DFT results

Q: What does HSE06 give for LaGaOTe$_2$ (Pca2$_1$) (using the LaGaOSe$_2$ cell parameters)?
A: The average nearest-neighbour interatomic distance is 2.454 Å and the first-shell ⟨d⟩ at the Te site is 2.560 Å.

Task: estimate the r2SCAN result for BaVPO$_6$ (P312) (using the BaVAsO$_6$ cell parameters).
Answer: average nearest-neighbour interatomic distance 1.867 Å and average distance from the P site to its 6 nearest neighbors 1.738 Å

Q: What does HSE06 give for CsAlO$_2$ (I$\bar{4}$2d) (using the RbAlO$_2$ cell parameters)?
A: The average nearest-neighbour interatomic distance is 2.074 Å and the average distance from the Cs site to its 4 nearest neighbors is 3.107 Å.

Task: estimate the r2SCAN result for Ti3NbMoSi3 (P4mm) (on the lattice of Ti3NbMoAl3).
Answer: average nearest-neighbour interatomic distance 2.680 Å and average distance from the Si site to its 12 nearest neighbors 2.847 Å

Q: What does r2SCAN give for Mg$_4$ZnO$_5$ (Immm) (-3% equibiaxial strain in (010), other strain components zero)?
A: The average nearest-neighbour interatomic distance is 2.036 Å, the shortest O–neighbor distance in the first coordination shell is 2.023 Å and the longest O bond length in the first coordination shell is 2.106 Å.

Task: estimate the r2SCAN result for YTiPt4Al2 (P-6m2) (on the lattice of YScPt4Al2).
Answer: average nearest-neighbour interatomic distance 2.655 Å and average distance from the Ti site to its 14 nearest neighbors 3.009 Å

Task: estimate the r2SCAN result for NbV$_2$Au$_3$ (P4/mmm) (using the NbV$_2$Rh$_3$ cell parameters).
Answer: average nearest-neighbour interatomic distance 2.659 Å and average distance from the Au site to its 12 nearest neighbors 2.717 Å

Q: What does r2SCAN give for MgCN2 (P63/mmc) (+4.5% shear strain between [1-100] and [0001])?
A: The average nearest-neighbour interatomic distance is 1.466 Å, the shortest C–neighbor distance in the first coordination shell is 1.223 Å and the longest C bond length in the first coordination shell is 1.223 Å.

Task: estimate the r2SCAN result for AgCuAl$_2$S$_4$ (I$\bar{4}$2m) (using the AgCuAl$_2$Se$_4$ cell parameters).
Answer: average nearest-neighbour interatomic distance 2.423 Å and average distance from the S site to its 4 nearest neighbors 2.471 Å

Task: estimate the r2SCAN result for BaTa$_2$O$_6$ (P$\bar{3}$1m) (+1.6% equibiaxial strain in (0001), other strain components zero).
Answer: average nearest-neighbour interatomic distance 2.090 Å, shortest Ta–neighbor distance in the first coordination shell 2.005 Å and longest Ta bond length in the first coordination shell 2.005 Å

Q: What does HSE06 give for CsRbTe$_2$ (Pmc2$_1$) (+2% equibiaxial strain in (001), other strain components zero)?
A: The average nearest-neighbour interatomic distance is 3.291 Å, the shortest Rb–neighbor distance in the first coordination shell is 3.698 Å and the longest Rb bond length in the first coordination shell is 4.497 Å.

Task: estimate the HSE06 result for MgCd$_2$Se$_3$ (Cmc2$_1$) (+2% equibiaxial strain in (001), other strain components zero).
Answer: average nearest-neighbour interatomic distance 2.640 Å, shortest Cd–neighbor distance in the first coordination shell 2.691 Å and longest Cd bond length in the first coordination shell 2.697 Å